Computed values

Q: What does HSE06 give for C_O-F complex near the a-SiO₂/a-InGaZnO₄ interface (distance from interface 1 into the amorphous InGaZnO₄: 5.4 Å) (remark: one site in one model; shallow levels aren't counted; includes a wider rearrangement of the stack)?
A: The stable defect charge from VBM to CBM of amorphous InGaZnO₄ is 5 e.

Q: What does HSE06 give for Ga substituting for Al near the a-Al₂O₃/a-InGaZnO₄ interface (a-Al₂O₃ side, 4.9 Å from interface 2, site with 5 O nearest neighbors) (remark: one site in one model; shallow levels aren't counted)?
A: The stable defect charge from VBM to CBM of amorphous InGaZnO₄ is 0.00 e.